## Ca4NdO5 (I4/m)
r²SCAN results
remark: 4f moments left out
net spin moment: 0.00 μB per atom